Relaxed structures from a DFT study of an O vacancy near the interface of Al2O3 on As-terminated In0.5Ga0.5As(001)

They can include metastable forms and reference structures, such as a clean host or a free molecule. Learned potentials proposed many of the starting structures, and made any amorphous part.

A reaction's end (Al58As56Ga24H6In24O80, charge +2), relaxed in r2SCAN:
248
Lattice="11.849 0 0 0 11.7451 0 -0.5169 -0.4714 31.2563" pbc="T T T"
As 7.997 2.153 0.117
As 4.14 4.736 0.171
As 0.589 6.552 0.234
As 8.289 7.844 0.202
As 0.881 0.689 0.289
As 10.612 4.846 0.31
H 5.214 5.794 0.37
As 9.728 9.842 0.576
As 3.727 9.539 0.948
In 6.193 8.912 1.423
In 11.818 2.834 1.531
In 5.727 2.974 1.545
Ga 8.593 0.135 1.678
Ga 2.465 5.787 1.655
Ga 9.083 5.969 1.839
In 11.746 8.604 1.785
Ga 2.544 11.638 1.854
As 3.868 7.634 2.642
As 4.152 1.415 3.021
As 7.379 4.481 2.98
As 10.072 1.538 3.077
As 1.431 4.24 3.223
As 7.382 10.33 3.227
As 1.252 10.207 3.342
As 10.174 7.365 3.464
In 5.669 -0.012 4.638
Ga 2.86 2.856 4.616
Ga 8.666 2.935 4.571
Ga 2.725 8.769 4.64
In 11.518 0.05 4.688
In 5.902 5.789 4.674
Ga 8.748 8.858 4.75
In 11.725 5.712 4.75
As 4.176 4.386 6.049
As 1.451 1.408 6.073
As 7.324 1.447 6.053
As 10.026 4.305 6.127
As 1.466 7.253 6.124
As 7.331 7.376 6.134
As 4.124 10.206 6.088
As 10.07 10.278 6.219
Ga 2.768 -0.084 7.58
Ga 8.664 -0.009 7.605
In 11.679 2.845 7.584
In 5.766 2.894 7.589
Ga 2.802 5.803 7.591
Ga 8.69 5.811 7.595
In 11.702 8.732 7.612
In 5.701 8.784 7.642
As 4.157 1.385 9.024
As 10.076 1.387 9.048
As 1.425 4.336 9.025
As 10.06 7.27 9.048
As 7.343 4.35 9.072
As 4.151 7.231 9.056
As 1.44 10.199 9.075
As 7.335 10.247 9.062
In 11.659 -0.094 10.54
Ga 2.781 2.845 10.49
Ga 8.728 2.851 10.515
In 11.629 5.752 10.526
Ga 2.781 8.67 10.531
Ga 8.696 8.756 10.535
In 5.753 -0.063 10.576
In 5.711 5.771 10.573
As 1.404 1.417 11.955
As 7.381 1.423 12.013
As 4.144 4.24 12.015
As 10.089 4.238 12.019
As 1.381 7.201 11.976
As 7.324 7.257 11.975
As 4.204 10.09 11.959
As 10.082 10.19 12.018
Ga 2.808 -0.131 13.274
Ga 2.692 5.663 13.434
Ga 8.662 5.729 13.383
Ga 8.761 -0.03 13.495
In -0.189 8.673 13.488
In -0.161 2.801 13.581
In 5.791 2.838 13.554
In 5.763 8.649 13.574
As 4.164 1.217 14.792
As 9.989 7.135 14.843
As 1.454 10.259 14.767
As 4.024 7.096 14.88
As 7.425 10.229 14.911
As 7.315 4.424 15.026
As 10.137 1.344 15.126
As 1.446 4.219 15.095
Ga 2.86 8.836 16.213
Ga 8.802 8.734 16.338
Ga 2.797 2.464 16.422
Ga 8.689 2.929 16.442
In -0.26 5.761 16.397
In 5.615 11.468 16.389
In 5.471 5.661 16.549
In -0.052 -0.239 16.575
As 0.786 7.955 17.43
As 6.532 7.848 17.598
H 8.427 0.311 17.747
As 7.303 1.336 17.743
As 2.142 0.536 17.824
As 4.548 3.485 17.779
As 4.605 9.531 17.863
As 10.698 9.459 17.884
As 10.021 4.535 18.137
H 1.137 7.663 18.875
Al 3.045 4.017 19.489
Al 8.993 6.212 19.612
O 9.656 -0.285 19.82
O -0.005 2.094 19.85
Al -0.188 3.892 19.935
O 1.459 4.727 19.869
Al 6.898 7.974 20.007
O 8.735 7.962 20
Al 1.524 1.141 20.086
Al 7.446 1.745 20.159
O 6.848 9.724 20.213
O 4.531 0.387 20.35
Al 10.404 1.143 20.367
O 9.071 2.378 20.416
O 3.958 5.209 20.549
O 7.355 5.959 20.462
Al 8.357 10.648 20.585
O 2.774 2.546 20.696
H 10.25 6.369 20.719
Al 4.503 1.993 20.812
O 6.122 2.782 20.802
Al 5.645 10.914 20.757
O 7.179 0.201 21.039
Al 5.599 5.731 20.999
Al 2.249 5.891 21.154
O 5.488 7.503 21.183
O 0.976 -0.01 21.304
O 2.641 7.606 21.431
Al 9.849 8.07 21.426
O 11.079 3.952 21.633
H 8.836 4.419 21.683
O 0.549 6.266 21.826
O -0.335 8.801 21.787
O 9.1 9.701 21.893
O 10.47 1.254 22.143
Al 9.494 2.912 22.135
Al 4.14 8.334 22.07
O 4.713 10.063 22.081
Al 0.541 10.377 22.273
Al 8.056 5.562 22.418
O 6.306 4.984 22.514
Al 1.057 7.836 22.456
O 4.444 2.578 22.602
Al 6.252 3.167 22.595
O 2.375 4.933 22.652
O 8.978 7.058 22.747
O 7.864 2.362 22.776
Al 2.798 3.274 22.805
Al 0.426 4.751 22.767
O 1.842 9.469 23.045
O 1.088 2.957 23.112
Al -0.3 1.938 23.299
Al 9.591 10.188 23.461
O 11.246 10.658 23.73
Al 4.748 10.943 23.661
O 5.923 0.664 23.832
O 3.984 7.758 23.782
O 10.201 2.936 23.916
Al 7.605 1.159 24.024
O 8.469 11.377 24.112
O 3.539 0.503 24.231
O 8.421 5.002 24.223
O 1.067 7.492 24.242
O 6.112 3.191 24.429
O -0.308 5.16 24.402
O 6.013 9.847 24.423
Al 4.675 1.904 24.494
O 0.517 1.138 24.618
Al 8.653 7.177 24.561
Al 2.451 8.661 24.625
O 8.886 8.982 24.601
O 3.132 3.161 24.703
O 6.877 6.808 24.701
Al 9.991 4.388 24.94
Al 6.63 4.905 24.94
Al 5.156 7.144 24.936
O 3.703 9.962 24.931
Al 7.604 10.098 25.016
Al -0.053 -0.356 25.242
O 4.87 5.424 25.249
Al 1.637 2.273 25.393
Al 0.647 6.26 25.433
O 7.983 1.618 25.735
Al 2.999 -0.345 25.773
Al 3.452 4.566 25.826
O 9.736 6.754 25.875
O 1.341 10.608 25.922
O 2.266 5.8 26.016
Al 5.215 9.783 26.073
O 4.968 1.91 26.3
O 10.552 0.241 26.392
O 0.847 3.37 26.419
O 2.215 8.355 26.419
O 2.48 1.173 26.497
Al 6.607 2.482 26.511
O 9.784 3.561 26.498
O 5.122 8.064 26.454
Al 9.567 1.771 26.555
O 6.839 4.258 26.615
O 7.009 10.112 26.64
O 4.338 10.988 27.038
O 0.224 6.706 27.188
O 11.114 9.292 27.223
Al 10.302 7.671 27.296
Al 1.12 9.475 27.4
O 3.487 3.771 27.452
Al 2.164 6.905 27.549
Al 3.597 1.967 27.608
Al 10.726 10.938 27.885
Al 1.081 3.515 28.122
O 8.57 8.382 28.125
O 6.944 2.029 28.212
Al 5.157 7.59 28.161
Al 7.766 9.953 28.217
Al 9.671 3.731 28.334
Al 6.734 4.873 28.251
O 3.827 6.459 28.304
O 9.437 1.926 28.354
O 0.559 11.073 28.418
O 6.592 6.618 28.476
O 9.093 11.119 28.53
O 11.333 4.119 28.709
O 1.723 5.195 28.699
O 1.92 2.07 28.809
O 8.402 4.897 28.781
O 10.225 6.739 28.837
O 1.783 8.402 28.782
Al 4.788 11.137 28.778
Al 8.034 0.819 29.043
O 4.533 1.258 28.965
Al 3.609 4.8 28.963
Al -0.065 5.846 28.964
O 4.7 9.072 29.016
O 6.621 11.085 29.031
O 5.441 4.065 29.137
Al 8.413 6.815 29.069
Al 1.611 0.396 29.465
O 3.048 10.963 29.494
Al 5.799 2.339 29.553
Al 3.045 9.18 29.742
H 9.617 9.563 30.393

A reaction's end (Al58As56Ga24H6In24O80, charge +2), relaxed in r2SCAN:
248
Lattice="11.849 0 0 0 11.7451 0 -0.5169 -0.4714 31.2563" pbc="T T T"
As 7.983 2.126 0.145
As 4.147 4.757 0.178
As 0.597 6.569 0.241
As 8.294 7.854 0.191
As 0.887 0.696 0.288
As 10.614 4.874 0.32
H 5.224 5.813 0.367
As 9.728 9.854 0.576
As 3.729 9.535 0.957
In 6.206 8.943 1.399
In 11.816 2.85 1.526
In 5.724 3.003 1.568
Ga 8.592 0.138 1.703
Ga 2.468 5.805 1.667
Ga 9.084 5.997 1.846
In 11.75 8.629 1.782
Ga 2.549 11.656 1.858
As 3.868 7.641 2.674
As 4.143 1.446 3.028
As 7.377 4.52 2.984
As 10.069 1.564 3.078
As 1.42 4.262 3.224
As 7.365 10.348 3.234
As 1.25 10.235 3.344
As 10.17 7.403 3.466
In 5.662 0.024 4.642
Ga 2.854 2.897 4.623
Ga 8.664 2.975 4.569
In 5.867 5.875 4.623
In 11.521 0.089 4.689
In 11.72 5.749 4.747
Ga 2.718 8.804 4.651
Ga 8.744 8.897 4.754
As 7.314 1.495 6.048
As 4.171 4.45 6.031
As 1.443 1.457 6.077
As 10.015 4.351 6.126
As 1.451 7.296 6.128
As 7.314 7.42 6.121
As 4.113 10.253 6.094
As 10.061 10.328 6.216
Ga 2.761 -0.026 7.582
Ga 8.655 0.045 7.601
In 11.672 2.899 7.585
In 5.758 2.959 7.572
Ga 2.797 5.856 7.586
Ga 8.674 5.866 7.582
In 5.698 8.836 7.64
In 11.691 8.786 7.61
As 10.06 1.449 9.044
As 4.144 1.46 9.015
As 1.414 4.4 9.021
As 10.042 7.328 9.038
As 7.323 4.418 9.063
As 4.138 7.293 9.052
As 1.424 10.261 9.069
As 7.324 10.308 9.059
In 11.645 -0.029 10.533
Ga 2.771 2.922 10.489
Ga 8.712 2.927 10.499
In 11.617 5.82 10.518
Ga 2.768 8.739 10.522
Ga 8.686 8.818 10.53
In 5.74 0.012 10.561
In 5.696 5.841 10.575
As 1.382 1.497 11.942
As 4.185 10.171 11.941
As 7.357 1.512 11.994
As 4.118 4.327 12.026
As 10.071 4.312 12.007
As 1.36 7.281 11.967
As 7.313 7.328 11.974
As 10.071 10.257 12.013
Ga 2.784 -0.049 13.251
Ga 2.662 5.763 13.444
Ga 8.65 5.799 13.383
Ga 8.742 0.061 13.456
In -0.198 8.746 13.494
In -0.182 2.882 13.57
In 5.777 2.926 13.553
In 5.752 8.744 13.555
As 4.119 1.317 14.767
As 1.438 10.354 14.762
As 4.016 7.204 14.872
As 9.965 7.217 14.85
As 7.405 10.345 14.873
As 7.309 4.503 15.029
As 10.113 1.414 15.101
As 1.386 4.325 15.097
Ga 2.857 8.941 16.208
In 5.593 -0.153 16.348
Ga 8.771 8.843 16.303
Ga 2.767 2.596 16.392
Ga 8.684 2.992 16.434
In 5.486 5.792 16.545
In 11.525 5.846 16.451
In -0.088 -0.154 16.567
As 0.788 8.052 17.406
As 6.58 8.005 17.525
H 8.381 0.381 17.695
As 7.276 1.426 17.722
As 4.526 3.601 17.723
As 2.094 0.658 17.787
As 10.666 9.529 17.874
As 4.665 9.642 17.852
As 9.981 4.509 18.184
H 1.204 7.818 18.841
Al 2.994 3.968 19.458
H 10.948 7.148 19.542
O 9.546 -0.252 19.718
O 6.843 5.841 19.822
Al -0.215 3.808 19.885
O 1.395 4.66 19.868
Al 8.603 5.656 19.94
Al 6.872 7.799 19.94
O -0.051 2.008 19.985
Al 1.53 1.089 20.1
H 11.306 6.789 20.093
Al 7.388 1.726 20.152
O 6.884 9.57 20.213
O 4.451 0.309 20.362
Al 10.324 1.097 20.387
O 8.695 7.441 20.43
O 9.044 2.35 20.49
Al 8.275 10.629 20.472
O 3.837 5.15 20.566
Al 5.565 10.774 20.625
O 2.758 2.499 20.657
Al 4.456 1.907 20.84
O 6.038 2.744 20.767
O 7.081 0.138 20.911
Al 5.476 5.697 20.914
Al 2.187 5.827 21.164
O 5.441 7.46 21.158
O 1.091 -0.095 21.319
O 10.962 4.006 21.541
O 2.602 7.53 21.464
Al 9.764 8.191 21.718
O 0.47 6.228 21.832
O -0.344 8.783 21.857
O 9.098 9.854 21.862
Al 9.31 3.305 22.017
O 4.694 9.996 22.042
Al 4.118 8.272 22.077
O 10.448 0.775 22.182
Al 0.642 10.319 22.313
O 6.314 5.046 22.405
Al 6.173 3.242 22.532
Al 1.03 7.771 22.503
O 4.38 2.576 22.591
Al 8.123 5.562 22.635
O 7.797 2.457 22.686
Al 0.363 4.683 22.73
O 2.278 4.877 22.678
Al 2.709 3.211 22.771
O 0.983 2.854 22.851
O 9.099 7.044 22.969
Al 9.773 11.024 22.982
O 1.9 9.376 23.072
Al -0.366 1.83 23.2
Al 4.776 10.917 23.606
O 10.153 2.885 23.708
O 11.325 10.663 23.721
O 5.9 0.691 23.774
O 4.025 7.688 23.796
O 8.49 -0.169 24.012
Al 7.529 1.323 24.009
O 3.533 0.458 24.216
O 8.39 4.778 24.27
O 1.079 7.419 24.273
O 6.071 3.186 24.369
O -0.314 5.047 24.4
O 6.099 9.896 24.354
Al 4.643 1.882 24.459
O 0.448 1.183 24.63
Al 2.508 8.584 24.64
O 3.036 3.115 24.685
O 6.948 6.712 24.7
Al 8.691 7.358 24.715
O 8.94 9.056 24.744
Al 9.993 4.249 24.9
Al 5.224 7.099 24.937
O 3.765 9.915 24.907
Al 7.726 10.209 24.903
Al 6.646 4.828 25.007
Al -0.035 -0.378 25.249
O 4.889 5.387 25.283
Al 0.625 6.178 25.442
Al 1.61 2.212 25.476
O 7.945 1.629 25.751
Al 3.444 4.524 25.815
Al 3.042 11.341 25.762
O 9.749 6.692 25.931
O 1.365 10.581 25.913
O 2.258 5.753 26.019
Al 5.328 9.801 26.011
O 4.945 1.892 26.276
O 10.552 0.192 26.401
O 5.238 8.073 26.43
O 2.262 8.329 26.43
O 2.486 1.103 26.517
O 0.848 3.344 26.47
O 9.836 3.445 26.463
Al 9.533 1.68 26.594
Al 6.577 2.403 26.601
O 7.078 10.245 26.554
O 6.823 4.171 26.661
O 4.385 10.947 27.015
O 0.24 6.668 27.201
Al 10.315 7.659 27.305
O 11.151 9.256 27.253
O 3.498 3.738 27.45
Al 1.149 9.449 27.401
Al 2.171 6.871 27.543
Al 3.588 1.935 27.622
Al 10.745 10.893 27.897
Al 5.176 7.572 28.134
O 8.553 8.362 28.084
Al 7.786 9.95 28.132
Al 1.085 3.5 28.167
O 6.928 1.957 28.269
Al 9.685 3.693 28.306
Al 6.741 4.832 28.282
O 3.848 6.431 28.267
O 9.414 1.897 28.377
O 0.579 11.055 28.415
O 6.596 6.578 28.482
O 9.114 11.091 28.543
O 11.329 4.111 28.722
O 1.737 5.169 28.721
O 1.936 2.048 28.821
O 8.428 4.872 28.752
O 1.794 8.366 28.785
Al 4.802 11.082 28.76
O 10.232 6.749 28.857
O 4.53 1.213 28.964
Al 3.622 4.782 28.955
Al -0.065 5.842 28.975
O 4.705 9.035 29.012
O 6.636 11.03 29.021
Al 8.026 0.757 29.094
Al 8.417 6.806 29.051
O 5.445 4.021 29.158
Al 1.628 0.366 29.468
O 3.058 10.925 29.483
Al 5.777 2.292 29.6
Al 3.055 9.144 29.743
H 9.602 9.594 30.394

A reaction's end (Al58As56Ga24H6In24O80, charge +2), relaxed in r2SCAN:
248
Lattice="11.849 0 0 0 11.7451 0 -0.5169 -0.4714 31.2563" pbc="T T T"
As 0.899 0.681 0.22
As 4.147 4.702 0.216
As 8.123 7.766 0.244
As 8.002 2.04 0.264
As 10.633 4.8 0.426
H 5.261 5.716 0.428
As 0.661 6.471 0.546
As 3.447 9.305 0.642
As 9.618 9.708 0.639
In 11.801 2.715 1.575
In 5.773 8.714 1.577
Ga 2.626 11.424 1.612
In 5.721 2.896 1.712
Ga 8.541 -0.022 1.792
Ga 2.626 5.688 1.931
Ga 8.996 5.923 1.858
In 11.687 8.593 1.905
As 4.086 1.265 3.006
As 10.095 1.361 3.138
As 7.386 4.393 3.106
As 4.186 7.167 3.199
As 7.251 10.146 3.222
As 1.416 4.078 3.302
As 1.389 10.105 3.322
As 10.119 7.266 3.514
Ga 8.687 2.811 4.582
In 5.641 11.64 4.642
Ga 2.843 2.688 4.681
In 5.713 5.682 4.697
Ga 2.802 8.612 4.687
In 11.587 11.587 4.693
In 11.71 5.617 4.765
Ga 8.643 8.719 4.781
As 1.422 1.262 6.135
As 7.312 1.34 6.07
As 4.112 10.133 6.146
As 4.165 4.168 6.162
As 10.018 4.208 6.157
As 1.441 7.156 6.161
As 7.284 7.189 6.165
As 10.03 10.146 6.211
Ga 8.653 -0.114 7.585
In 5.76 2.741 7.646
In 11.668 2.748 7.583
Ga 2.788 5.673 7.581
Ga 8.672 5.72 7.606
In 11.658 8.621 7.617
In 5.705 8.67 7.619
Ga 2.75 11.561 7.638
As 10.048 1.302 9.043
As 1.401 4.243 9.043
As 4.128 7.145 9.043
As 4.135 1.285 9.107
As 7.325 4.256 9.099
As 10.035 7.173 9.094
As 1.395 10.09 9.107
As 7.308 10.153 9.057
Ga 2.766 2.802 10.51
Ga 8.721 2.774 10.501
In 11.631 5.664 10.53
Ga 2.776 8.582 10.515
Ga 8.652 8.682 10.519
In 11.616 11.575 10.528
In 5.696 5.716 10.552
In 5.737 11.569 10.584
As 1.363 1.361 11.938
As 7.364 1.346 11.996
As 4.112 4.248 12.048
As 10.065 4.173 12.025
As 1.401 7.115 11.981
As 7.278 7.213 11.999
As 4.164 10.015 11.985
As 9.999 10.145 12.013
Ga 2.758 -0.168 13.241
Ga 8.641 5.682 13.352
In 11.616 8.598 13.351
Ga 8.689 -0.083 13.506
In 5.792 2.814 13.466
Ga 2.722 5.69 13.522
In -0.173 2.751 13.553
In 5.736 8.626 13.599
As 4.185 1.177 14.705
As 1.308 10.225 14.665
As 10.036 7.077 14.776
As 7.297 4.367 14.971
As 4.004 7.187 15.044
As 7.389 10.19 14.992
As 10.103 1.319 15.12
As 1.426 4.165 15.101
Ga 2.666 8.945 16.211
Ga 2.898 2.477 16.292
Ga 8.897 8.663 16.26
Ga 8.667 2.909 16.405
In 11.552 5.694 16.388
In 5.552 11.475 16.406
In 5.568 5.673 16.53
In -0.179 11.389 16.487
As 0.709 7.898 17.457
As 7.108 7.564 17.558
H 8.355 0.346 17.737
As 7.25 1.385 17.742
As 2.014 0.548 17.784
As 4.525 3.534 17.758
As 10.647 9.403 17.924
As 3.667 10.402 17.944
As 9.972 4.493 18.138
H 1.129 7.654 18.894
Al 8.455 6.22 19.06
Al 2.957 4.062 19.398
O 9.594 -0.121 19.678
O 1.355 4.747 19.839
O -0.035 2.092 19.947
Al -0.268 3.899 19.876
O 6.955 5.959 20.037
Al 6.844 7.963 19.965
Al 1.548 1.175 20.098
Al 7.408 1.832 20.146
O 6.863 9.743 20.122
O 8.804 7.597 20.326
O 4.53 0.45 20.359
Al 10.345 1.188 20.448
Al 8.318 10.764 20.421
O 2.729 2.563 20.481
O 3.814 5.251 20.5
O 9.05 2.448 20.552
Al 4.439 2.075 20.734
Al 5.645 10.964 20.73
O 6.06 2.855 20.752
Al 5.449 5.818 20.892
O 7.16 0.26 20.984
Al 2.152 5.918 21.084
O 5.393 7.606 21.088
O 1.17 0.056 21.365
O 2.601 7.611 21.369
Al 9.958 8.396 21.395
O 10.913 4.1 21.543
O -0.219 8.959 21.734
O 0.4 6.361 21.762
O 9.164 9.942 21.767
H 8.672 4.945 21.884
Al 4.072 8.424 22.02
O 4.734 10.121 22.048
Al 9.303 3.354 22.091
O 10.476 0.838 22.23
Al 0.729 10.466 22.332
O 6.173 5.144 22.438
Al 1.094 7.892 22.4
O 4.311 2.717 22.508
Al 6.099 3.339 22.501
O 2.229 5.014 22.634
O 7.763 2.655 22.736
Al 0.334 4.793 22.676
O 0.971 2.983 22.888
Al 2.701 3.375 22.885
Al 7.785 5.849 22.94
O 9.467 7.138 22.936
O 2.017 9.467 22.99
H 10.27 6.596 23.078
Al 9.759 10.942 23.112
Al -0.371 1.916 23.243
Al 4.787 11.019 23.623
O 5.88 0.796 23.742
O 10.131 3.005 23.743
O 4.086 7.759 23.706
O 11.413 10.741 23.732
O 8.498 0.061 23.979
Al 7.478 1.495 24.035
O 7.124 7.17 24.067
O 1.157 7.505 24.142
O 3.524 0.543 24.219
O 6.01 3.192 24.339
O 11.427 5.242 24.322
O 8.264 4.911 24.447
O 9.07 9.45 24.395
O 6.166 10.059 24.352
Al 4.631 1.936 24.51
Al 8.805 7.764 24.618
Al 2.584 8.652 24.595
O 0.454 1.299 24.671
O 3.092 3.244 24.716
Al 5.403 7.22 24.732
O 3.824 9.984 24.881
Al 7.763 10.464 24.901
Al 9.961 4.337 24.958
Al 6.637 4.591 25.185
Al -0.004 -0.278 25.28
O 5.103 5.519 25.269
Al 0.717 6.28 25.323
Al 1.632 2.317 25.517
Al 3.093 -0.329 25.775
O 7.89 1.681 25.823
Al 3.571 4.665 25.863
O 2.331 5.836 25.927
O 9.614 7.006 25.902
O 1.418 10.672 25.876
Al 5.411 9.844 25.995
O 4.948 1.972 26.317
O 5.411 8.084 26.285
O 10.52 0.251 26.386
O 0.845 3.487 26.443
O 2.321 8.408 26.355
O 2.524 1.197 26.517
O 9.829 3.515 26.505
O 7.223 10.207 26.546
Al 9.514 1.738 26.644
Al 6.56 2.303 26.841
O 6.797 4.073 26.813
O 0.243 6.83 26.931
O 4.531 11.084 26.913
O 11.156 9.341 27.212
Al 10.467 7.666 27.32
Al 1.162 9.528 27.337
O 3.522 3.857 27.473
Al 2.104 6.954 27.511
Al 3.563 2.037 27.695
Al 10.744 10.949 27.911
Al 5.206 7.604 28.025
Al 1.093 3.627 28.146
O 3.847 6.489 28.187
O 8.615 8.395 28.215
Al 7.834 9.962 28.195
O 0.579 11.163 28.329
O 9.421 1.934 28.41
Al 9.708 3.716 28.41
Al 6.764 4.869 28.395
O 6.614 6.611 28.425
O 6.948 1.972 28.476
O 9.14 11.128 28.596
O 1.677 5.324 28.715
O 1.769 8.439 28.677
Al 4.834 11.152 28.692
O 1.949 2.162 28.782
O 11.358 4.105 28.808
O 8.467 4.926 28.798
O 4.717 9.123 28.787
O 10.364 6.749 28.878
O 4.551 1.291 28.98
Al 3.639 4.892 29.013
O 6.656 11.064 28.994
Al 8.487 6.849 29.142
Al 8.045 0.745 29.24
O 5.453 4.074 29.242
O 3.046 11.022 29.214
Al 1.624 0.439 29.413
Al -0.077 5.759 29.415
Al 3.07 9.255 29.603
Al 5.744 2.341 29.785
H 9.536 9.471 30.47

A reaction's end (Al58As56Ga24H6In24O80, charge +2), relaxed in r2SCAN:
248
Lattice="11.849 0 0 0 11.7451 0 -0.5169 -0.4714 31.2563" pbc="T T T"
As 8.005 2.109 0.171
As 4.155 4.74 0.206
As 8.292 7.832 0.201
As 0.876 0.666 0.297
As 10.607 4.844 0.33
As 0.592 6.54 0.263
H 5.233 5.793 0.411
As 9.725 9.829 0.592
As 3.721 9.501 0.983
In 6.204 8.928 1.401
In 11.804 2.819 1.538
In 5.725 2.97 1.584
Ga 8.592 0.11 1.722
Ga 2.46 5.776 1.687
In 11.74 8.598 1.798
Ga 9.074 5.965 1.853
Ga 2.537 11.631 1.872
As 3.858 7.606 2.702
As 4.131 1.42 3.032
As 7.367 4.494 2.994
As 10.062 1.537 3.095
As 1.408 4.23 3.233
As 7.356 10.323 3.244
As 1.236 10.208 3.352
As 10.155 7.373 3.473
In 5.644 -0.005 4.647
Ga 2.843 2.869 4.632
Ga 8.649 2.949 4.575
In 5.838 5.866 4.604
In 11.508 0.056 4.702
Ga 2.696 8.779 4.661
In 11.705 5.718 4.753
Ga 8.728 8.862 4.762
As 7.295 1.467 6.046
As 4.161 4.427 6.025
As 1.431 1.424 6.079
As 9.999 4.321 6.128
As 1.429 7.27 6.13
As 7.293 7.387 6.119
As 4.087 10.232 6.095
As 10.043 10.294 6.22
Ga 2.739 -0.052 7.595
Ga 8.629 0.01 7.595
In 5.74 2.933 7.571
In 11.654 2.862 7.579
Ga 2.781 5.828 7.576
Ga 8.653 5.832 7.583
In 5.668 8.803 7.625
In 11.666 8.75 7.618
As 4.125 1.44 9.018
As 10.039 1.409 9.028
As 1.395 4.372 8.999
As 4.119 7.261 9.043
As 10.014 7.292 9.042
As 7.285 10.274 9.04
As 7.305 4.386 9.064
As 1.402 10.224 9.073
In 11.605 -0.074 10.53
Ga 2.75 2.916 10.479
Ga 8.697 2.88 10.487
In 11.599 5.774 10.507
Ga 2.748 8.699 10.52
Ga 8.627 8.776 10.512
In 5.713 -0.026 10.556
In 5.679 5.818 10.569
As 1.349 1.48 11.898
As 4.163 10.13 11.938
As 7.337 1.471 11.979
As 4.092 4.326 12.023
As 10.053 4.264 11.993
As 1.346 7.227 11.956
As 7.279 7.293 11.991
As 9.986 10.225 11.98
Ga 2.747 -0.06 13.198
Ga 8.625 5.735 13.374
In 11.538 8.657 13.395
Ga 8.663 -0.003 13.477
In 5.765 2.913 13.509
Ga 2.675 5.767 13.485
In -0.197 2.837 13.556
In 5.716 8.713 13.587
As 1.292 10.318 14.579
As 4.174 1.234 14.689
As 9.963 7.121 14.833
As 7.412 10.241 14.94
As 7.292 4.439 15.019
As 3.998 7.21 14.958
As 10.082 1.379 15.092
As 1.404 4.236 15.091
Ga 2.686 9.001 16.07
Ga 2.899 2.532 16.296
Ga 8.649 2.93 16.448
In 11.53 5.749 16.428
Ga 8.737 8.618 16.392
In -0.192 11.426 16.445
In 5.571 11.476 16.36
In 5.596 5.821 16.607
As 0.744 7.982 17.333
As 6.597 8.047 17.504
H 8.369 0.329 17.717
As 2.022 0.546 17.738
As 4.548 3.598 17.704
As 7.25 1.359 17.753
As 3.692 10.389 17.841
As 10.649 9.434 17.862
As 9.997 4.458 18.192
H 1.258 7.785 18.743
Al 3.034 3.962 19.447
H 10.993 7.148 19.532
O 9.604 -0.262 19.716
O 6.861 5.835 19.846
O 0.013 1.972 19.922
Al -0.172 3.785 19.887
O 1.433 4.644 19.883
Al 8.62 5.699 19.874
Al 6.88 7.817 19.89
Al 1.583 1.034 20.094
H 11.337 6.77 20.079
Al 7.423 1.714 20.183
O 6.884 9.604 20.204
O 4.552 0.296 20.423
Al 10.371 1.095 20.378
O 8.719 7.453 20.434
O 9.081 2.337 20.503
O 2.797 2.426 20.494
Al 8.332 10.613 20.456
O 3.869 5.127 20.586
Al 4.471 1.911 20.843
O 6.065 2.728 20.794
Al 5.678 10.816 20.796
Al 5.501 5.71 20.935
O 7.189 0.138 21.01
Al 2.219 5.81 21.177
O 5.452 7.475 21.154
O 1.138 -0.129 21.32
O 2.628 7.513 21.488
O 11.019 3.945 21.551
Al 9.787 8.179 21.731
O 0.491 6.208 21.837
O -0.316 8.764 21.876
O 9.134 9.848 21.864
Al 9.342 3.296 22.027
Al 4.14 8.267 22.103
O 4.734 9.991 22.109
O 10.503 0.785 22.18
Al 0.671 10.297 22.324
O 6.341 5.048 22.421
Al 6.193 3.243 22.546
Al 1.056 7.749 22.52
O 4.359 2.586 22.592
Al 8.164 5.537 22.625
O 7.821 2.46 22.711
Al 0.387 4.674 22.742
O 2.308 4.902 22.723
O 1.045 2.846 22.869
Al 2.748 3.263 22.93
O 9.115 7.033 22.98
Al 9.804 11.038 22.968
O 1.93 9.361 23.091
Al -0.325 1.841 23.215
O 10.184 2.88 23.728
O 11.35 10.664 23.722
Al 4.791 10.913 23.666
O 5.922 0.692 23.782
O 4.052 7.682 23.824
O 8.526 -0.182 24.024
Al 7.561 1.305 24.014
O 3.561 0.458 24.269
O 8.408 4.781 24.29
O 1.104 7.405 24.291
O 6.064 3.193 24.375
O -0.285 5.032 24.416
O 6.127 9.908 24.399
Al 4.681 1.873 24.497
O 0.476 1.182 24.653
O 6.965 6.708 24.742
Al 8.71 7.333 24.731
Al 2.531 8.574 24.663
O 3.061 3.115 24.758
O 8.961 9.03 24.775
Al 10.01 4.248 24.919
O 3.787 9.907 24.945
Al 7.764 10.199 24.933
Al 6.665 4.826 25.026
Al 5.245 7.098 24.974
O 4.908 5.388 25.325
Al -0.016 11.359 25.256
Al 1.625 2.192 25.538
Al 0.642 6.168 25.464
O 7.964 1.619 25.761
Al 3.064 11.328 25.806
Al 3.475 4.528 25.882
O 9.783 6.669 25.942
O 1.382 10.573 25.929
O 2.273 5.741 26.053
Al 5.363 9.798 26.053
O 4.973 1.884 26.31
O 10.571 0.18 26.414
O 0.863 3.329 26.518
O 9.856 3.437 26.48
O 5.258 8.073 26.465
O 2.277 8.319 26.452
O 2.51 1.087 26.568
Al 9.554 1.672 26.607
Al 6.607 2.387 26.634
O 7.114 10.247 26.585
O 6.841 4.155 26.678
O 4.411 10.938 27.053
O 0.258 6.659 27.225
Al 10.335 7.644 27.32
O 11.168 9.244 27.271
Al 1.163 9.438 27.42
O 3.521 3.727 27.499
Al 2.184 6.864 27.572
Al 3.613 1.924 27.668
Al 10.767 10.883 27.913
O 8.571 8.346 28.099
Al 1.102 3.489 28.214
Al 5.193 7.562 28.166
Al 7.813 9.937 28.163
O 6.953 1.942 28.298
Al 9.704 3.681 28.325
Al 6.759 4.82 28.299
O 3.863 6.421 28.294
O 9.437 1.883 28.39
O 0.602 11.043 28.429
O 6.612 6.565 28.499
O 9.14 11.078 28.569
O 11.344 4.1 28.752
O 8.446 4.861 28.764
O 1.752 5.161 28.756
O 1.809 8.356 28.806
Al 4.825 11.068 28.8
O 1.958 2.037 28.863
O 10.247 6.737 28.875
O 4.558 1.2 29.003
Al 3.64 4.776 28.999
Al -0.051 5.832 29.002
O 4.72 9.023 29.048
Al 8.054 0.743 29.123
Al 8.433 6.793 29.068
O 6.66 11.012 29.053
O 5.471 4.011 29.189
Al 1.642 0.35 29.497
O 3.075 10.914 29.514
Al 5.806 2.284 29.633
Al 3.067 9.131 29.771
H 9.6 9.572 30.41
